Computed values

crystal & functional & remark & result \\
\hline
R-3m AgInO2(11-20) on Fm-3m Li2O(111) & r²SCAN+rVV10 & - & interface separation energy 1.00 J/m^2; shortest film–substrate distance 1.90 Å; interface dipole potential step ΔV 1.58 eV \\
t-ZrO$_2$(100)/scandium(III) sulfide (001) junction & r²SCAN+rVV10 & - & interface separation energy 1.53 J/m^2; shortest film–substrate distance 1.94 Å; interface dipole potential step ΔV -0.95 eV \\
Ti$_5$Al$_2$C$_3$(0001)/tin dioxide (110) junction & r²SCAN+rVV10 & this method failed a lab check: work of separation & interface separation energy 4.50 J/m^2 \\
hafnium(0001)/aluminum(111) junction & r²SCAN+rVV10 & - & interface separation energy 3.36 J/m^2; shortest film–substrate distance 2.72 Å; Φ(Hf) − Φ(Al) 0.51 eV \\
P63/mmc Zr2InN(0001) on Cmc21 Ag2GeS3(010) & r²SCAN+rVV10 & this method failed a lab check: work of separation & interface separation energy 3.46 J/m^2 \\
Pm-3n Nb3Ge(111) on P-3m1 ZrS2(0001) & r²SCAN+rVV10 & this method failed a lab check: work of separation & interface separation energy 2.13 J/m^2 \\
strontium bismuth tantalate (100)/beryllium telluride (100) junction & r²SCAN+rVV10 & - & interface separation energy 1.71 J/m^2; shortest film–substrate distance 1.55 Å; interface dipole potential step ΔV -1.07 eV \\
cubic zirconia(110)/chromia(01-12) junction & r²SCAN+rVV10 & - & interface separation energy 2.17 J/m^2; shortest film–substrate distance 1.92 Å; interface dipole potential step ΔV -0.98 eV \\
R-3m CdCN2(01-12) on I4/mmm Na4OI2(001) & r²SCAN+rVV10 & - & interface separation energy 0.33 J/m^2; shortest film–substrate distance 2.48 Å; interface dipole potential step ΔV 0.14 eV \\
P-4m2 InGaP2(100) [zincblende (110)] on P4/nmm BaZrN2(001) & r²SCAN+rVV10 & - & interface separation energy 0.61 J/m^2; shortest film–substrate distance 2.22 Å; interface dipole potential step ΔV 2.09 eV \\
lead sulfide (100)/hexagonal copper aluminum oxide (10-10) junction & r²SCAN+rVV10 & - & interface separation energy 0.49 J/m^2; shortest film–substrate distance 2.98 Å; interface dipole potential step ΔV -0.02 eV \\
TiW(100) [bcc (100)]/bismuth trifluoride (010) junction & r²SCAN+rVV10 & this method failed a lab check: work of separation & interface separation energy 2.19 J/m^2 \\